## an O vacancy with added H near the interface of SiO2 on Si(001) (model 2), 0.8 Å into the Si from interface 1
r2SCAN results
remark: one site in one model; the passivant doesn't stay bonded at the defect; includes a wider rearrangement of the stack; the same calculation in HSE06 missed its lab check
transition level above valence band of Si (+1/0): 0.15 eV
transition level above valence band of Si (0/-1): 0.66 eV